{"formula": "isolated W adatom on a pseudomorphic Ru monolayer on Ir(111)", "xc": "r2SCAN+rVV10", "remark": "the added element's arrangement is assumed", "energy in the hcp hollow less that in the fcc hollow [eV]": -0.454}